First-principles data

| crystal | space group | case | method | remark | total spin magnetic moment of the cell [μ_B] | highest spin magnetic moment among all atomic sites [μ_B] |
|---|---|---|---|---|---|---|
| magnesium pyrovanadate (Mg₂V₂O₇) | C2/c | Au_Mg defect, sublattice concentration 1/8 | GAM | - | 0.999 | 0.453 |
| Cs₂ThCl₆ | P3̄m1 | neutral Clᵢ defect, cell size N_atoms = 27 | rev-vdW-DF2 | - | 1 | 0.288 |
| rock-salt CdS | Fm-3m | Sn substituting for S, 1 in 16 | MS-PBEl | doubtful | 2.001 | 0.439 |
| Bi2TeO5 | Aem2 | V substituting for Te, 1 in 4 | DFT-r2SCAN | - | 1 | 0.705 |
| Ta₂VO₆ | C2/m | neutral Vac_O defect (next to 1 Ta), cell size N_atoms = 36 | DFT-r2SCAN | - | 12 | 2.372 |
| In2Ga6P7As | Cm | neutral P-on-Ga antisite (site 4 of 4), 32-atom cell | DFT-PBEsol | - | 0.099 | 0.015 |
| aluminum niobate (AlNbO₄) | I4₁md | Cd_Al defect, sublattice concentration 1/6 | r2SCAN+rVV10 | - | 1 | 0.708 |
| IGZO (InGaZnO₄) | R3m | vanadium atom occupying an In lattice site, sublattice concentration 1/4 | DFT-r2SCAN | - | 2 | 1.688 |